DFT results

With HSE06-D3(BJ) on r²SCAN+rVV10 geometries, we obtain for one Cl2 molecule on free-standing graphene with a ten-atom hole (two fused rings) whose 8 rim atoms each carry one H (remark: r2SCAN+rVV10 missed its lab check on the few such cases measured; Cl comes free of the sheet; one such state, which may not be the lowest) an energy relative to the free gas (dissociated) of -0.93 eV.
With RPBE-D3(0) on r²SCAN+rVV10 geometries, we obtain for one NO molecule on free-standing monolayer h-BN with a four-atom hole (one N and its three neighbours) whose 6 rim atoms are replaced by O (remark: r2SCAN+rVV10 missed its lab check on the few such cases measured; partly strain, at r2SCAN+rVV10's lattice constant) an energy of the penetration transition state with respect to the free gas of 0.79 eV.